Calculations on Al7As3S6 (space group #22) with r2SCAN+rVV10 yield a ρ of 2.89 g/cc, an E_compound − E_competing phases of 67 meV/atom and a cohesive energy of the solid of 4.31 eV atom⁻¹.

With r2SCAN+rVV10, we obtain for In2AlN3 (space group #119) a net magnetization of 0.0 μB per atom.